Computed values

crystal & theory & remark & hole barrier from the lower sheet into the upper [eV] \\
\hline
GaS on SnSe & r2SCAN+rVV10 with HSE06 band edges & this method failed a lab check: barrier for holes & 2.12 \\